Calculations on Pᵢ⁰ in Sr₄PtPd₅P₆ (Immm) (32-atom cell, from the pure elements) with GGA-PBEsol yield a formation energy of 2.37 eV.

Calculations on the (112̄0) surface of CaGeO₃ (calcium metagermanate) (R3̄) (10.3 Å film) with GGA-PBEsol yield an ionization energy of 6.28 eV.

With r2SCAN meta-GGA, we obtain for SrCaBi6 (P4/mmm) a lattice constant a of 4.998 Å and a lattice constant c of 10.09 Å.

Calculations on the (010) surface of MgCdTe₂ (C2/m) (4.2 Å film) with r2SCAN meta-GGA yield an electron affinity of 3.78 eV.

With r2SCAN meta-GGA, we obtain for As_Ga⁰ in RaGaAs (P3m1) (27-atom cell) a mean outward shift of the defect site's first shell of neighbours of 0.186 Å and a largest shift of a host atom of 0.275 Å.

Calculations on a neutral Al-on-In antisite in LaInAl (P-6m2) (36-atom cell) with GGA-PBEsol yield a density of states within about 0.4 eV of the Fermi level of 0.570 states/eV per atom.

Calculations on Cd_Zn (site 1 of 3) in Hg₂Zn₃Se₅ (Cm) (1 in 9) with HSE06 hybrid DFT yield a calculated widest gap near the Fermi level of 0.714 eV and a calculated gap between filled and empty levels of 0.714 eV.

Calculations on the (110) surface of In3Te (P4/mmm) (5.6 Å film) with HSE03 yield a calculated band gap of 0.00 eV.